Q: What does RPBE//r2SCAN+rVV10 give for an inhibitor layer of chlorotrimethylsilane (bound by SiMe3Cl → SiC3H9* + Cl*) on bare molybdenum(110) (1.54 nm² cell) (remark: r2SCAN+rVV10 missed its lab check on layers' densities and losses; its electronic state is in doubt)?
A: The saturation coverage (until sites run out or further molecules gain over 0.7 eV less than the first) is 2.0 molecules per nm².

Task: estimate the r2SCAN+rVV10//PBE0-D3(BJ) result for the gas-phase reaction RhH(PF3)4 → Rh(PF3)4 + H (remark: not checked against measurements).
Answer: reaction enthalpy at 298 K 309.7 kJ/mol

Q: What does harmonic transition-state theory on rev-vdW-DF2 give for the reaction CH3C(CH2)NCCHN* → CH2C(CH2)NCCHN* + H* on Ni-terminated δ-Ni2Si(100) (axes b < a < c) (remark: this method missed its lab check on barriers)?
A: The log10 of the forward rate constant in s⁻¹ (200 °C) is 6.0, the log10 of the forward rate constant in s⁻¹ (300 °C) is 7.2, the log10 of the forward rate constant in s⁻¹ (400 °C) is 8.0 and the log10 of the backward rate constant in s⁻¹ (300 °C, per site at unit coverages) is 8.6.

Task: estimate the ωB97M-V//r2SCAN+rVV10 result for PH3 on clean Si0.5Ge0.5(100), p(2×2) reconstruction with asymmetric (buckled) dimers (coverage 0.82 per nm², intact) (remark: the same calculation in r2SCAN+rVV10 missed its lab check; one random arrangement of the alloy).
Answer: adsorption energy (negative if bound) -1.24 eV

Task: estimate the r2SCAN ΔSCF on r2SCAN+rVV10 geometries result for an F atom (bonded to 3 Rh of the surface; one of 2 alike) of reacted NF3 (split into N (on Rh) and 3 × F (on Rh)) on bare Rh(111) (coverage 1.01 per nm²) (remark: its lab check passed, but had no case like this; other products may be lower).
Answer: core-level F 1s binding energy (from the Fermi level, calibrated to one measured line) 682.63 eV

Q: What does LAK give for a stack of amorphous Ta2O5 between TiN(001) electrodes (interface 1) (remark: one small model of the interface; the same calculation in HSE06 failed its lab check on electron barriers)?
A: The hole barrier from the Fermi level to the oxide's VBM is 3.52 eV.

Q: What does RPBE//rev-vdW-DF2 give for B/Ir(211) adlayer system with atomic B (1.09 nm² cell)?
A: The mean formation energy per adsorbate (0.9 per nm², against BH3(g) and H2(g)) is -1.94 eV, the mean formation energy per adsorbate (3.7 per nm², against BH3(g) and H2(g)) is -1.73 eV, the mean formation energy per adsorbate (5.5 per nm², against BH3(g) and H2(g)) is -1.44 eV and the mean formation energy per adsorbate (23.8 per nm², against BH3(g) and H2(g)) is -0.98 eV.

Q: What does DFT-r2SCAN give for interstitial Si in Rh2Si (Pnma) (remark: not checked against measurements)?
A: The migration volume (along b) is -0.3 Å³, the Vineyard attempt frequency (along b) is 0.74 THz and the magnitude of the saddle's imaginary frequency (along b) is 1.4 THz.

Q: What does rev-vdW-DF2 give for the band of the O-H stretch of OH bonded to two Hf (one mode per cell) at the reacting site after the step OH* + CF3COOH → O2CCF3* + H2O on hydroxylated m-HfO2(-111) surface (OH coverage: 2.3 nm⁻² terminal, 2.3 nm⁻² bridging) (1.3 nm² cell) (remark: not checked against measurements; the product may have lower forms)?
A: The infrared intensity (per cell, field normal to the surface) is 22 km/mol.

Q: What does PBEsol on r2SCAN geometries give for a vacancy of Ta in amorphous Ta50C25N25 (mean over sites) (remark: not checked against measurements; a learned potential made the glass; sites were chosen for an easy hop of the host's atom)?
A: The barrier for a neighbouring Ta atom to hop in is 1.33 eV.

Task: estimate the harmonic transition-state theory on RPBE//rev-vdW-DF2 result for CH3CO(ads) → CH3C(ads) + O(ads) on NiSi(111) with mixed Ni/Si termination.
Answer: log10 of the forward rate constant in s⁻¹ (200 °C) 5.0, log10 of the forward rate constant in s⁻¹ (300 °C) 6.4, log10 of the forward rate constant in s⁻¹ (400 °C) 7.4 and log10 of the backward rate constant in s⁻¹ (300 °C, per site at unit coverages) 0.1

Q: What does r2SCAN+rVV10 give for the reaction O-H* + SiMe3(NHSiMe3) → O-SiMe3* + SiMe3(NH2) (first ligand exchange) on amorphous SiO2 surface bearing 4.1 OH groups per nm² (1.45 nm² cell) (remark: one patch of a glass that a learned potential made)?
A: The zero-point correction to the activation barrier (from an intermediate) is 0.03 eV, the zero-point correction to the transition-state energy (relative to the separated reactants) is 0.02 eV, the zero-point correction to the adsorption energy before reaction is -0.02 eV and the zero-point correction to the reaction energy (from the separated reactants to the separated products) is -0.01 eV.

Q: What does PBE0-D3(BJ) give for the gas-phase reaction SeH(OSiMe3) → Se + SiMe3(OH)?
A: The magnitude of the transition state's imaginary frequency is 1546 cm-1, the Se-H distance in the transition state (breaking bond) is 1.588 Å, the Se-O distance in the transition state (breaking bond) is 1.982 Å and the O-H distance in the transition state (forming bond) is 1.304 Å.

Q: What does LAK on r2SCAN geometries give for an In atom (bonded to 5 O; 3.27 Å from the defect) at interstitial H (charge -1; as H on metal; nearest metals In at 1.8 Å, In at 2.0 Å, Ga at 3.2 Å, In at 3.3 Å and Zn at 3.5 Å) in amorphous In-Ga-Zn-O (In:Ga:Zn = 10:1:1) (remark: such values missed their lab check, which had only other elements; a learned potential made the glass; usually not the lowest form at this charge)?
A: The quadrupole coupling C_Q of ¹¹⁵In is 189 MHz.

Task: estimate the DFT-PBEsol result for rhombohedral LaNi2Si (No. 166) (remark: not checked against measurements).
Answer: electron-phonon coupling constant λ 0.428, transport electron-phonon coupling constant λ_tr (along a) 0.422, transport electron-phonon coupling constant λ_tr (along c) 0.513 and logarithmic average phonon energy ω_log 14.0 meV

Q: What does ωB97X-D3(BJ) give for the transition state of the gas-phase reaction CoCp(CO)2 + Si(OH)4 → Co(OSi(OH)3)(CO)2 + CpH (triplet path; second reactant: a molecular model of a silanol, in a model with no Si-H; surface modeled: silica)?
A: The Co-C distance (breaking bond) is 2.21 Å, the Co-C Mayer bond order (breaking bond) is 0.71, the H-O distance (breaking bond) is 1.33 Å, the H-O Mayer bond order (breaking bond) is 0.29, the Co-O distance (forming bond) is 2.03 Å and the Co-O Mayer bond order (forming bond) is 0.38.